Formula & Symmetry & System & Method & Remark & Result \\
\hline
monoclinic ZrO$_2$ & P2$_1$/c, no. 14 & Mg substituting for Zr adjacent to Sc substituting for Zr (MgZr–ScZr), charge -1, atom: Mg with 7 O at 2.04 to 2.32 Å, part of the defect & r²SCAN & - & ground-state q$_{Bader}$(Mg) 1.71 e \\
rock-salt MgO & - & Na substituting for Mg adjacent to a vacant O site (NaMg–VO), charge -1, atom: Mg with 5 O at 2.12 Å, 2.1 Å from the defect & r²SCAN & leaves out electrons in basins with no nucleus & ground-state q$_{Bader}$(Mg) 1.62 e; Mg Bader charge variation ΔQ with respect to the perfect lattice -0.05 e \\
bare Ir(111) surface & - & Mg atom (in C5H5Mg; bonded to 5 C, and to 3 Ir of the surface) of reacted MgCp2 (split into C5H5Mg (on Ir) and C5H5 (on Ir)), coverage 0.98 per nm² & r2SCAN on r2SCAN+rVV10 geometries & other products may be lower & Bader atomic charge q(Mg) in the electronic ground state 1.57 e; q$_{Bader}$(Mg) with the core hole (hole charge included) 1.62 e; gain in QTAIM electron population of the adsorbate due to the core hole (exaggerates the charge transfer) 0.91 \\